DFT results

According to r2SCAN, from the optical spectrum, Sc5GeSe5 (C2/m) has a free-carrier plasma energy of 2.82 eV.
According to an optimally tuned hybrid with spin-orbit coupling, Ba4Ge2Te5Se3 (P1) has a calculated band gap of 1.72 eV.
According to DFT-r2SCAN, Ag2MnSiS4 (I-4) has a magnetic moment of 0.00 μB per atom.
At the DFT-r2SCAN level, Al3S4 (Fd-3m) shows a mass density of 2.76 g/cm³, a formation energy ΔE_cp relative to the most competing phases of 129 meV per atom, a cohesive energy (E_coh) of 4.28 eV/atom and a DOS(E_F) of 0.22 per eV per atom.
At the r2SCAN's bands fitted to HSE06's (with spin-orbit coupling) level, HgBeTe2 (I-42d) shows an input bandgap (HSE06+SOC) of 1.61 eV.
According to r2SCAN+rVV10, barium zinc fluoride (Cmc2_1) has a heat of formation of -3.45 eV/atom.
At the DFT-r2SCAN level, HoCoGe3 (Cmmm) shows a lowest principal value of ρ_e-ph at 300 K from the r2SCAN functional of 41.51 μΩ-cm.
At the DFT-r2SCAN level, LaNi2P2 (P4/nmm) shows a magnetic moment of 0.00 μB per atom.
At the DFT-r2SCAN level, B2 ScCd (Pm-3m) shows a phonon-limited resistivity at 300 K along the most conductive direction (r2SCAN, with any spin-orbit correction) of 18.29 μΩ-cm.
According to DFT-r2SCAN, MgAlAsSe (R3m) has a volume of 24.5 Å³ per atom.
At the r2SCAN+U level, Li4FeSbO6 (C2) shows a bulk modulus B_0 of 105 GPa.
At the G0W0 from r2SCAN, with spin-orbit coupling where it matters, averaged at 300 K, over all directions level, Ag2HgSiS4 (Pna2_1) shows an average electron effective mass (G0W0) of 0.215 m0.
According to r2SCAN, of the electrons alone, at long wavelengths, monoclinic AlNbO4 (C2/m) has an optical anisotropy Δn of 0.120 and a RI of 1.974.
At the DFT-r2SCAN level, the (20-21) surface of LuMn3B2 (P6/mmm) shows a surface formation energy of 2.24 J/m².
At the DFT-r2SCAN level, Al2Si (Fm-3m) shows a charge-current spin polarization P_j (majority spin positive) of 0.00 %, a minimum plasma frequency over all directions of 8.77 eV, a plasma frequency maximized over polarization directions of 8.77 eV, a product of bulk resistivity and electron mean free path of 8.4 10⁻¹⁶ Ω m², a (ρλ)_min (best transport axis) of 8.4 10⁻¹⁶ Ω m² and a highest ρλ among the transport axes of 8.4 10⁻¹⁶ Ω m².
At the DFT-r2SCAN level, NdAg8Zn4 (I4/mmm) shows an unscreened plasma frequency ω_p from the r²SCAN functional of 5.51 eV, a r2SCAN resistivity of a square wire of width 8 nm at 300 K of 29.9 μΩ-cm, a Ziman resistivity ρ_e-ph at T = 77 K (r²SCAN) of 3.12 μΩ-cm, a Drude relaxation time at 300 K of 10.5 fs, a phonon-limited temperature coefficient of resistivity α (r2SCAN, 300 K) of 0.346 % per K and a r2SCAN electrical resistivity anisotropy ratio (max/min) of 1.02.